Simulation summary

ADP (force field) run on omega-Zr, (0001)-oriented surface, 14.5 Å slab finished: surface energy = 1.28 J/m²; vs measured: Zr (α (hcp), P63/mmc): mean surface energy = 1.9 J/m²